Simulation summary

[PET-OMat-S (machine-learned potential)] Au5Ni4 [C2/m, #12] (remark: without LO-TO splitting): highest zone-center phonon frequency = 193 cm-1
[r2SCAN] CaO8V3 [C2/m, #12]: lattice constant a = 8.502 Å, lattice constant b = 5.584 Å, lattice constant c = 6.756 Å, density = 3.323 g/cm³, mean distance to the nearest neighbour = 1.780 Å, β of the conventional cell = 90.10 °
[HSE06] Ge2LaPt2 [I4/mmm, #139]: density of states within about 0.4 eV of the Fermi level = 0.470 states/eV per atom
[MACE-MPA-0 (machine-learned potential)] Bi2Mg4O [I4/mmm, #139]: bulk modulus = 42 GPa